First-principles data

## Y₄ThN₅ in #12
r2SCAN meta-GGA results
density: 7.16 g/cm³
energy above competing phases: 7 meV/atom
cohesive energy: 6.55 eV/atom
states at Fermi level: 0.16 per eV per atom